Compound, Space group, System, Theory, Lattice constant a [Å], Lattice constant b [Å], Lattice constant c [Å], Mean distance from the doped site to its 4 nearest neighbours [Å], Change in volume per atom [%]
cesium magnesium cadmium arsenide CsMg2Cd2As3, "Pmmm, #47", "Ga atom occupying a Cd lattice site, sublattice concentration 1/8", r2SCAN, 4.424, 4.580, 10.82, 2.577, -0.369